Computed values

LAK run on Zr4CuAg (P4/mmm), on the lattice of Zr4AuAg finished: computed band gap = 0.0 eV
r²SCAN+rVV10 run on Co3NiF4Br4 (Cm) finished: net magnetic moment = 0.9 μB/atom
LAK run on CoNiCuSn₂ (P3m1) finished: density of states within about 0.2 eV of the Fermi level = 0.593 states/eV per atom
DFT-r2SCAN run on Cu₃VS₃Te (R3m) finished: mean electron effective mass = 1.70 m_e
optB88-vdW run on ScAgSi (P6̄m2) finished: volume = 18 Å³/atom
DFT-PBEsol run on Ga7P3As2Sb2 (R3m), +1.2% shear strain between [11-20] and [0001] finished: lowest optical phonon at the zone centre (negative if imaginary) = 31.36 cm⁻¹
DFT-HSE06 run on PbSnSeTe (P2₁/m) finished: mean distance from Se to its 6 nearest neighbours = 3.069 Å
optB86b-vdW run on CsCuI₂ (P4/nmm) finished: formation energy = -1.1 eV/atom
rMS-RPBEl run on VS₂ (R3̄m) finished: net magnetic moment = 0.3 μB/atom
DFT-PBEsol run on WMoSi₂ (P2₁/m) finished: computed band gap = 0.0 eV
DFT-r2SCAN run on SrNiAgGa (R3m) finished: density of states within about 0.2 eV of the Fermi level = 0.528 states/eV per atom, mean Fermi velocity = 6.043 10⁵ m/s
HSE06+D3 run on F (R3̄m), at p = 4 GPa finished: lowest optical phonon at the zone centre (negative if imaginary) = 27.33 cm⁻¹
DFT-HSE06 run on NaLiAg2HfS4 (P-42m), -2% biaxial strain in the (001) plane finished: computed band gap = 2.8 eV
DFT-HSE06 run on Ga₂Al₂As₂PSb (P2) finished: mean distance from As to its 4 nearest neighbours = 2.479 Å, mean distance from P to its 4 nearest neighbours = 2.417 Å
SCAN+rVV10 run on AgCoP (F4̄3m) finished: density of states within about 0.2 eV of the Fermi level = 0.401 states/eV per atom, mean Fermi velocity = 6.869 10⁵ m/s, spin polarisation near the Fermi level = 8.10 %, largest spin moment on one atom = 1.615 μB
DFT-PBEsol run on In₂GaPSb₂ (P3m1) finished: shear modulus (Hill average) = 25.52 GPa, Young's modulus (Hill average) = 65.68 GPa, elastic constant C11 = 88.76 GPa, elastic constant C12 = 35.03 GPa, elastic constant C13 = 28.84 GPa, elastic constant C33 = 99.80 GPa
DFT-r2SCAN run on Rh5Cd (P4/mmm), +1.2% uniaxial strain along [110] (remark: without LO-TO splitting) finished: highest zone-center phonon frequency = 230 cm-1
DFT-HSE06 run on Li2CsCl3 (Immm), on the lattice of Li2TlCl3 finished: mean distance to the nearest neighbour = 2.537 Å, mean distance from the Cs site to its 8 nearest neighbours = 3.403 Å
DFT-r2SCAN run on Ag₂AlBS₄ (I4̄), +0.75% (001) biaxial strain finished: strain normal to the (001) plane = -1.116 %
DFT-PBEsol run on Ba₃Mg₃AsP₂H₃ (R3) finished: computed band gap = 1.5 eV
DFT-PBEsol run on LaAuS₂ (C2/m) finished: hole mass (harmonic mean over directions) = 0.866 m_e, shear modulus (Hill average) = 10.18 GPa, Young's modulus (Hill average) = 28.12 GPa, Poisson's ratio (Hill average) = 0.382, longitudinal speed of sound in a polycrystal = 2.949 km/s
r²SCAN+D3(BJ) run on KH₂I (Pmmn) finished: mean electron effective mass = 0.49 m_e
DFT-PBEsol run on Ag₂TeS (Cmc2₁) finished: formation energy = 0.0 eV/atom
DFT-HSE06 run on MnGa₂O₄ (P3̄m1) (remark: not the ground state; doubtful: it includes the strain energy of another functional's geometry) finished: formation energy = -1.8 eV/atom
BEEF-vdW run on Hf₂SnS₃Se₃ (P3m1), +3% (0001) biaxial strain finished: volume = 27 Å³/atom
DFT (LDA) run on Cu₂HgGeS₂Te₂ (C2), +2% (010) biaxial strain, out-of-plane dimension fixed finished: energy relative to the unstrained cell = 7.830 meV/atom, mean in-plane stress, positive in tension = 2.761 GPa
SevenNet-0 (machine-learned potential) run on MgSc₂HfO₆ (R3) (remark: without LO-TO splitting) finished: highest zone-center phonon frequency = 639 cm-1
DFT (LDA) run on NaYO₂ (P6₃/mmc) (remark: without LO-TO splitting) finished: highest zone-center phonon frequency = 532 cm-1
PET-MAD-S 1.6 (machine-learned potential) run on Cu2InAlS3Se (P1) finished: lowest optical phonon at the zone centre (negative if imaginary) = 61.21 cm⁻¹
DFT-r2SCAN run on WPtAgAl (F-43m) finished: volume = 15 Å³/atom
TASK run on PtS2 (Fd-3m) finished: computed smallest direct gap = 1.878 eV
rVV10 run on VMoS₂Se₂ (P6̄m2) finished: net magnetic moment = 0.1 μB/atom